Calculated properties

## amorphous oxide of In and Ga in the atomic ratio 1:5, Ga atom (bonded to 4 O; 3.23 Å from the defect) at an O vacancy holding one H (charge +1; as H on metal; the missing O was bonded to 3 Ga; nearest metals Ga at 1.8 Å, Ga at 2.2 Å, Ga at 2.3 Å, Ga at 2.8 Å and Ga at 3.4 Å)
LAK on r²SCAN geometries results
remark: such values missed their lab check; a learned potential made the glass
quadrupole coupling C_Q of ⁷¹Ga: 18.7 MHz

## amorphous Si3N4 with 4.3 NH2 and 4.3 NH per nm², reaction [C5H7O2]* + Hf(NO3)4 → NO3* + [C5H7O2]Hf(NO3)3 at a full inhibitor layer of acetylacetone (enol) (bound by Hacac + NH2* → C5H7O2* + NH3; 3.4 per nm²), less one molecule per cell,, 1.16 nm² cell
r²SCAN+rVV10 results
remark: not checked against measurements; its edge-sharing tetrahedra may be unusually reactive; one patch of a glass that a learned potential made; the separated products may be too high; the slab has a lower form
reaction energy (from the separated reactants to the separated products): -0.53 eV